Simulation summary

* a-InGaZnO4 at a low density of 5.53 g/cm³, O atom (bonded to 2 Ga and 1 Zn at 1.86 to 2.00 Å), defect-free, quenched sample 2: HSE06 on r2SCAN geometries (remark: such values missed their lab check; a learned potential made the glass) ¹⁷O quadrupole coupling constant (C_Q) 4.34 MHz